Computed values

According to r2SCAN+rVV10, CrF6 (space group R-3) has an electron effective mass in the ab plane of 5.8 m0 and a c-axis electron effective mass of 12 m0.
At the DFT-r2SCAN level, Ba2Pt4ZnSb3 (space group P-4m2) shows a main component Vzz of the EFG tensor at Ba of 1.75 ×10²¹ V/m², a Ba quadrupolar asymmetry parameter ηQ of 0.24, a magnitude of the Ba quadrupole coupling constant of 9.99 MHz, a max. NQR freq. (Ba) of 5.05 MHz, a main component Vzz of the EFG tensor at Zn of 3.93 ×10²¹ V/m² and a Zn quadrupolar asymmetry parameter ηQ of 0.00.
According to DFT-r2SCAN, L10 PdCd has a C11 of 186 GPa, a C12 of 83.3 GPa, a C13 of 115 GPa, a C33 of 160 GPa, a C44 of 69.3 GPa and a C66 of 41.7 GPa.
At the DFT-HSE06 level, Sr2C3 (space group Fdd2) shows a computed energy band gap of 1.71 eV.
At the DFT-HSE06 level, RbMgScBr6 (space group P-31c) shows a computed energy band gap of 4.75 eV.
According to DFT-r2SCAN, Li2CaZnF6 (space group R3) has a computed energy band gap of 6.46 eV.
According to r2SCAN+rVV10, C13H10F2N2O3 (space group P-1) has a hole eff. mass (16° from [1−1−1]) of 9.8 m0 and a hole eff. mass (17° from [11−1]) of 23 m0.
At the DFT-HSE06 level, La2ZnCoO6 (space group R-3) shows a maximum magnitude of the atomic-sphere moment μ(Co) of 1.04 μ_B.
At the DFT-r2SCAN level, Pd4Ag3Sn (space group I4/mmm) shows an average QTAIM atomic volume of Pd of 16.8 Å^3, an average QTAIM atomic volume of Ag of 15.9 Å^3 and an average QTAIM atomic volume of Sn of 16.1 Å^3.
According to DFT-r2SCAN, FrLaNb2O7 (space group P4/mmm) has a La 5d orbital occupancy per atom of 1.1, an occupied La 5d band center relative to the valence band maximum of -2.74 eV, a La 4f orbital occupancy per atom of 0.2, an occupied La 4f band center relative to the valence band maximum of -1.65 eV, a Nb 4d orbital occupancy per atom of 2.5 and an occupied Nb 4d band center relative to the valence band maximum of -3.77 eV.
At the DFT-r2SCAN level, Nb12Ge3As (space group Pmmm) shows a CIE L* of 80, a CIE 1976 a* coordinate of -1, a b* value of 2 and a CIE 1976 a,b chroma of 2.
At the r2SCAN+rVV10 level, Rb4Au2BiSb (space group Amm2) shows an electron density-of-states effective mass of 0.48 m0, a conduction band effective density of states Nc at 300 K of 8.4e+18 per cm³, a ΔE to next CB of 0.12 eV, an effective hole mass of 2.1 m0, a m*_DOS,h of 3.0 m0 and an effective density of states for holes at T = 300 K of 1.3e+20 per cm³.